Simulation summary

At the MACE-MPA-0 (machine-learned potential) level, a neutral As-on-In antisite (site 2 of 6) in In3AlN2As2 (space group Pm, #6) (32-atom supercell, referenced to the pure elements) shows a formation energy of 0.67 eV.
At the r2SCAN level, a RuRh4Al5(1 1 0) slab (space group P4/mmm, #123) (film 6.3 angstroms in thickness) shows a near-Fermi-level density of states (DOS, window half-width ≈ 0.2 eV) of 0.470 states/eV per atom.
According to LDA, NbC (space group P-6m2, #187) has a near-Fermi-level density of states (DOS, window half-width ≈ 0.4 eV) of 0.763 states/eV per atom.
At the LDA level, Zr6BI12 (space group R-3, #148) shows a near-Fermi-level density of states (DOS, window half-width ≈ 0.4 eV) of 0.193 states/eV per atom.
According to PBEsol+DMFT, a NiAuIn4(1 0 1) slab (space group P4/mmm, #123) (film 3.7 angstroms in thickness) has a largest local d moment surviving at long times in the paramagnet of 0.090 Bohr magnetons, a largest instantaneous d-shell magnetic moment of 0.959 Bohr magnetons and a quasi-particle mass in units of the bare band mass of 1.104.
According to HSE06, an AgCd2GaO4(1 0 0) slab (space group I-42m, #121) (film 10.2 angstroms in thickness) has a computed smallest direct gap of 1.588 eV.
According to HSE06, neutral interstitial Sc in Sc8RuCu2 (space group P-1, #2) (supercell size: 33 atoms) has a near-Fermi-level density of states (DOS, window half-width ≈ 0.4 eV) of 0.476 states/eV per atom.
According to PBEsol+DMFT, Fe3Co3Pt2Ni2 (space group P4mm, #99) has a largest local d moment surviving at long times in the paramagnet of 2.411 Bohr magnetons and a largest instantaneous d-shell magnetic moment of 2.672 Bohr magnetons.
At the AM05 level, WInO4 (space group I4_1/a, #88) shows a computed bandgap energy of 0.00 eV.
At the MACE-MPA-0 (machine-learned potential) level, Nb2WSi2 (space group P4/mbm, #127) shows a formation energy of -0.51 eV/atom.
At the HSE06 level, a Hf-on-Ga substitution in FeCo2Ga (space group Fm-3m, #225) (doped with 25% hafnium) shows a near-Fermi-level density of states (DOS, window half-width ≈ 0.4 eV) of 0.322 states/eV per atom, a spin polarisation near the Fermi level of -28.79 %, a cell spin magnetic moment of 21.7 Bohr magnetons and a largest atomic spin magnetic moment of 3.250 Bohr magnetons.
At the WC level, Ag5Au3CuSn2 (space group Cm, #8) shows a near-Fermi-level density of states (DOS, window half-width ≈ 0.4 eV) of 0.325 states/eV per atom.
At the r2SCAN level, a neutral F vacancy in LiBaAlF6 (space group P312) (27-atom cell, from the pure elements) shows a formation energy of 7.03 eV.
At the HSE06 level, the (110) surface of GdPd2In (space group Fm-3m) (4.8 Å film) shows a magnetic moment of 1.80 μB/atom.
According to r2SCAN, a LuScO3(11-20) slab (space group P6_3/mmc, #194) (film 5.3 angstroms in thickness) has a conduction band minimum below the vacuum level of 1.72 eV.
At the r2SCAN level, an Ag3Cu4(11-20) slab (space group R-3m, #166) (film 5.5 angstroms in thickness) (remark: doubtful: the k-mesh, or the interpolation on it, may be too coarse) shows a near-Fermi-level density of states (DOS, window half-width ≈ 0.2 eV) of 0.320 states/eV per atom.
According to rVV10, HfZrSSe3 (space group Cm, #8) has a bulk modulus K of 36 GPa.
According to HSE06, a Pb-on-In substitution (14-fold site) in ZrTiPd2Cu2In2 (space group P-4m2, #115) (1 of 8 replaced) has a near-Fermi-level density of states (DOS, window half-width ≈ 0.4 eV) of 0.288 states/eV per atom.
At the HISS level, a Cd-on-In substitution in Ba2AuInO4 (space group P4/mmm, #123) (1 of 4 replaced) shows a computed ε(lowest unoccupied) − ε(highest occupied) of 0.000 eV.
According to r2SCAN, MnCr2Co6Ge3 (space group C2/m, #12) has a magnetic moment of 1.08 μB/atom.
At the r2SCAN+SOC level, Ba2AuAg3Sn4 (space group P-4m2, #115) shows a near-Fermi-level density of states (DOS, window half-width ≈ 0.4 eV) of 0.460 states/eV per atom.
At the PBEsol level, Rb2NaRuF6 (space group Fm-3m, #225) shows a lattice constant a of 8.495 Å.
At the SOGGA level, Ba3Au4Cu2 (space group C2/m, #12) shows a near-Fermi-level density of states (DOS, window half-width ≈ 0.2 eV) of 0.397 states/eV per atom.
At the HSE06 level, a Sb-on-Se substitution in Co3Se4 (space group I4_1/amd, #141) (1 of 16 replaced) (remark: doubtful: it includes the strain energy of another functional's geometry) shows a substitution energy of 0.70 eV.
According to PBEsol, ZnSiSbAs (space group I2_12_12_1, #24) has a formation energy of -0.03 eV/atom.
At the rev-vdW-DF2 level, an Au-on-Pd substitution (12-fold site) in Pd5InGe (space group P4/mmm, #123) (1 of 20 replaced) (remark: doubtful: it includes the strain energy of another functional's geometry) shows a substitution energy of 0.06 eV.
At the optB88-vdW level, the (1 1 1) surface plane of cubic diamond (C) (H-passivated thin film, t = 4.1 Å) shows an ionisation energy of 4.40 eV.
According to HSE06, Y2Ni2Ga (space group Immm) has a computed bandgap energy of 0.00 eV.
At the PBEsol level, a MoIr2(1 0 0) slab (space group Pnma, #62) (film 9.5 angstroms in thickness) shows a near-Fermi-level density of states (DOS, window half-width ≈ 0.2 eV) of 0.949 states/eV per atom.
According to LDA, GeS2 (space group I-42d) has a computed largest energy gap near the Fermi level of 2.517 eV and a computed ε(lowest unoccupied) − ε(highest occupied) of 2.517 eV. As measured, GeS2 (amorphous) has an optical gap of 3.15 eV.
According to PBEsol, a Ti2V2C3(0 0 1) slab (space group C2/m, #12) (film 9.9 angstroms in thickness) has a magnetic moment of 0.15 μB/atom.
According to HSE12s, a Sr2AgO2Br(11-20) slab (space group R-3m, #166) (film 8.0 angstroms in thickness) has a computed smallest direct gap of 3.466 eV.